Computed values

According to r2SCAN+rVV10, WF$_{6}$ on GaN(10-10) with every top Ga capped by one OH and every top N capped by one H (intact molecule, surface coverage 1.01 nm^-2) (remark: at best metastable, as a reacted form is lower in r2SCAN+rVV10; a bond of the surface opens) has a surface distortion energy of 3.15 eV, an adsorbate preparation energy of 3.73 eV, an interaction energy of the deformed adsorbate and surface of -8.31 eV and a ΔE$_{c}$,nl on adsorption (nonlocal dispersion term) of -0.39 eV.

According to r2SCAN+rVV10, W(NtBu)2(NMe2)2 adsorbed on a free monolayer of WSe2 (intact molecule, surface coverage 0.66 nm^-2) has a surface distortion energy of 0.00 eV, an adsorbate preparation energy of 0.01 eV, an interaction energy of the deformed adsorbate and surface of -0.82 eV and a ΔE$_{c}$,nl on adsorption (nonlocal dispersion term) of -0.70 eV.